First-principles data

compound & symmetry & theory & magnetization M [Bohr magnetons per atom] \\
\hline
trigonal RhAuSn3 & P3m1 & r2SCAN & 0.0 \\
tetragonal Ca2Sc2InO2 & I4/mmm & r2SCAN & 0.2 \\